Calculated properties

- glassy InGaZnO₄, O atom (neighbours Ga at 1.81 Å (which has 4 O), Zn at 1.86 Å (3 O), Zn at 2.03 Å (4 O); 3.14 Å from the defect) at an O vacancy (charge 0; the missing O was bonded to 1 In, 1 Ga and 1 Zn; nearest metals In at 1.6 Å, Ga at 1.7 Å, Zn at 2.2 Å, Zn at 3.0 Å and Ga at 3.6 Å), broadening width 1 eV, energies corrected to reproduce the experimental peak in ZnO: LAK with a full core hole on r²SCAN geometries (remark: such values missed their lab check; a learned potential made the glass) oxygen K-edge photoabsorption onset (defined by σ reaching 0.25 Mb) 531.73 eV, O K-edge XAS centroid (528–548 eV) 538.65 eV, position of the 1st of 2 absorption peaks at the O K edge 534.4 eV, O K-edge photoabsorption peak location (no. 2 of 2) 545.3 eV